{"compound": "tetragonal tungsten bronze K₃Li₂Nb₅O₁₅", "space_group": "P4/mbm", "system": "+3% (110) biaxial strain", "method": "HSE", "computed minimum direct band gap [eV]": 3.447, "direction-averaged hole mass mh (harmonic mean) [m_e]": 1.914, "E(ε) − E(0) [meV atom⁻¹]": 26.52, "average in-plane stress (tensile positive) [GPa]": 10.65, "experimental value": "unstrained K3Li2Nb5O15 (P4bm): band gap = 3.2 eV (298 K)"}
{"compound": "GaCoF₆", "space_group": "R-3", "system": "under uniaxial strain of +1.5% in the [0001] direction, other dimensions fixed", "method": "GGA-PBEsol", "electronic density of states near the Fermi level (within about 0.2 eV) [states/eV per atom]": 0.769, "spin polarisation in the vicinity of the Fermi level [%]": -100, "highest spin magnetic moment among all atomic sites [Bohr magnetons]": 3.111, "E(ε) − E(0) [meV atom⁻¹]": 0.540, "uniaxial normal stress (compression negative) [GPa]": 1.796}
{"compound": "Ba2MgSeO6", "space_group": "Fm-3m", "method": "G0W0+BSE", "reflectance (589 nm) [%]": 11.91, "refractive index n (λ = 589 nm)": 2.054}
{"compound": "HfZr₂NiSi₄", "space_group": "Pm", "system": "cell parameters taken from HfTi₂NiSi₄", "method": "r²SCAN", "nearest-neighbor distance averaged over all atoms [Å]": 2.435, "mean Zr-site bond distance (CN = 9) [Å]": 2.712}